DFT results

PBEsol predicts that BaPb2F6 (space group Immm) has an ε$_s$ of 24.9.
r²SCAN gives MgCdZn3Se5 (space group R3m) a mean atomic volume of 24.6 Å³/atom.
HISS gives Hf$_3$CN$_2$ (space group #189) an electronic density of states near the Fermi level (within about 0.2 eV) of 0.471 states/eV per atom.
r2SCAN+D3(BJ) gives Sr$_2$NbO$_4$ (space group #139) (at 10 GPa) an electronic density of states near the Fermi level (within about 0.2 eV) of 0.373 states/eV per atom.
HSE06+D3(BJ) gives Cu$_2$VS$_4$ (space group #111) ((001) biaxial strain, ε = +1.6%) a calculated band gap of 0.00 eV.
HSE06 predicts that Y$_2$ZnIn (space group #225) ((110) biaxial strain, ε = +0.5%) has an electronic density of states near the Fermi level (within about 0.2 eV) of 0.522 states/eV per atom, an average Fermi velocity of 4.641 10⁵ m/s, a strain energy of 0.484 meV atom⁻¹ and an avg. in-plane stress (+ = tension) of 0.654 GPa.
PBEsol gives ScPtAu (space group #107) a formation energy per atom of -0.91 eV per atom.
rVV10 predicts that Pt$_3$TeS$_5$ (space group #8) (+1.5% axial strain in the [010] direction) has a mean atomic volume of 20.7 Å³/atom.